{"compound": "amorphous Ga-Zn oxide (Ga:Zn = 1:1)", "system": "O atom (bonded to 2 Ga and 1 Zn; 2.82 Å from the defect) at interstitial H (charge +1; as a hydroxyl; nearest metals Ga at 2.4 Å, Zn at 2.6 Å, Zn at 2.9 Å, Ga at 3.2 Å and Zn at 3.2 Å)", "method": "r2SCAN", "remark": "not checked against measurements; a learned potential made the glass; includes a lasting rearrangement of the glass; without the cell's charged background, about 0.2 eV higher per unit of positive charge; with the core hole its sign may differ", "initial-state O 1s binding-energy shift (relative to its element's mean in the defect-free film) [eV]": 0.41, "initial-state O 1s binding-energy shift (relative to the same atom without the defect) [eV]": -0.02}
{"compound": "slab of Si(110) whose top-layer atoms are each capped with one H", "system": "etch step (*Si)SiF3 → *SiF + SiF2(g) (SiF2 leaving; once the site has reacted with 2 HF), in-plane cell area of 1.25 nm²", "method": "HSE06-D3(BJ)//r2SCAN+rVV10", "remark": "r2SCAN+rVV10 missed its lab check on barriers; a lower path may exist", "activation barrier [eV]": 1.88}
{"compound": "the gas-phase ligand exchange SiHCl2CH3 + Al(CH3)3 → SiHCl(CH3)2 + Al(CH3)2Cl", "method": "PBE0-D3(BJ)//ωB97X-D3(BJ)", "remark": "not checked against measurements", "reaction enthalpy at 298 K [kJ/mol]": -80.0}
{"compound": "antiferrodistortive STO", "system": "Zn_Ti defect, charge -1, spin 1/2, about C1 symmetry, nucleus: Sr with 12 O at 2.51 to 2.97 Å, 2.51 Å from the atom with the most spin", "method": "r2SCAN on HSE06 geometries", "remark": "this charge is never the stable one; some of the distortion may be the host's own", "quadrupole coupling eQVzz/h of ⁸⁷Sr [MHz]": -23.6, "net spin on the atom (in its Voronoi cell) [electrons]": -0.003}
{"compound": "amorphous InZnO_x (In/Zn = 1/3)", "system": "O atom (bonded to 2 In and 2 Zn; 2.06 Å from the defect) at interstitial H (charge -1; as a hydroxyl; nearest metals Zn at 2.5 Å, Zn at 2.6 Å, Zn at 2.7 Å, Zn at 2.7 Å and In at 2.9 Å)", "method": "LAK on r2SCAN geometries", "remark": "such values missed their lab check; a learned potential made the glass; it may ionize in a larger cell; metals trap two of the electrons, and in HSE06 such forms are almost never as stable as charge +1; includes a lasting rearrangement of the glass", "quadrupole coupling C_Q of ¹⁷O [MHz]": -2.11}
{"compound": "germanium vacancy close to the interface between SiO2 and Si0.5Ge0.5(001) strained to the Si lattice constant", "system": "6.4 angstroms inside the Si0.5Ge0.5 from interface 1, at a site with 2 Ge and 2 Si bonds", "method": "r2SCAN", "remark": "one site in one model; shallow levels aren't counted; a nearby site is lower; a lower state of another sort isn't counted", "stable charge with the Fermi level at the VBM of Si0.5Ge0.5 [e]": -1, "stable charge with the Fermi level at the CBM of Si0.5Ge0.5 [e]": -2}
{"compound": "amorphous In-Ga-Zn-O (In:Ga:Zn = 3:2:1)", "system": "O atom (neighbours Ga at 1.88 Å (which has 6 O), Ga at 1.92 Å (5 O), Zn at 1.94 Å (4 O), Zn at 2.37 Å (5 O)), pristine, quenched model 6", "method": "LAK ΔSCF on r2SCAN geometries", "remark": "not checked against measurements; a learned potential made the glass", "core-level O 1s binding-energy shift (relative to its element's mean in the defect-free film) [eV]": 0.04}
{"compound": "HfS2 (P-3m1) with V on 11.1% of the Hf sites (1.7×10²¹ cm⁻³)", "system": "bulk layered crystal, periodic array of neutral dopants, at the undoped r2SCAN+rVV10 lattice, no spin-orbit coupling", "method": "HSE06 on r2SCAN+rVV10 geometries", "remark": "not checked against measurements", "mean energy of the majority-spin V d level in the valence band (above the valence band edge) [eV]": -0.63, "bottom of the majority-spin V d level in the valence band (above the valence band edge) [eV]": -0.72, "top of the majority-spin V d level in the valence band (above the valence band edge) [eV]": -0.60, "filling of the majority-spin V d level in the valence band [%]": 100, "share on V of the majority-spin V d level in the valence band [%]": 35}